{"compound": "natively oxidized Cu (modeled by Cu2O(100), 5.6 μ-OH/nm²) vs amorphous SiO2 (4.1 OH/nm²)", "system": "initial uptake of tricarbonyl(trimethylenemethane)ruthenium after the inhibitor trimethoxy(propyl)silane (100 Pa; a layer with a one-molecule gap in each cell wherever it stays), precursor pressure at the surface 10 Pa", "method": "transition-state theory on r2SCAN+rVV10 (no better than guessing on published processes)", "remark": "this method missed its lab check on sticking probabilities; first steps on ideal surfaces, not a film's selectivity; one patch of a glass that a learned potential made; the limits are for a further step that takes 1 s or no time; the reference surface relaxed to a lower form; the slab has a lower form; this approach missed its lab check on selectivity; uptake on oxidised Cu may be too low", "lower bound of log10 of the oxidized-Cu-to-SiO2 uptake-rate ratio at 150 °C": -3.8, "lower bound of log10 of the oxidized-Cu-to-SiO2 uptake-rate ratio at 250 °C": -3.2, "lower bound of log10 of the oxidized-Cu-to-SiO2 uptake-rate ratio at 350 °C": -2.7, "upper limit of log10 of the uptake rate on oxidised Cu over that on SiO2 at 150 °C": 0.0, "upper limit of log10 of the uptake rate on oxidised Cu over that on SiO2 at 250 °C": 1.6, "upper limit of log10 of the uptake rate on oxidised Cu over that on SiO2 at 350 °C": 3.5}